Calculated properties

compound; symmetry; case; functional; remark; result
h-BN; -; Y atom occupying a B lattice site; HSE; -; "minimum Y–N interatomic distance in charge state +1 2.09 Å; off-center distance of the Y dopant, charge state +1 1.24 Å; minimum Y–N interatomic distance in charge state 0 2.07 Å; off-center distance of the Y dopant, charge state 0 1.07 Å; minimum Y–N interatomic distance in charge state -1 2.11 Å; off-center distance of the Y dopant, charge state -1 1.13 Å"
GaAl7N8; Cm; Y on Al's site, an ordered alloy, on the 2a site with 4 N neighbours at a mean 1.90 Å; HSE; this charge state isn't settled; "minimum Y–N interatomic distance in charge state 0 2.15 Å; off-center distance of the Y dopant, charge state 0 0.06 Å"
alpha-Si3N4; P31c, no. 159; Y atom occupying a Si lattice site, Wyckoff position 6c, coordinated by 4 N at an average distance of 1.74 Å; HSE; -; "minimum Y–N interatomic distance in charge state -1 2.08 Å; off-center distance of the Y dopant, charge state -1 0.19 Å"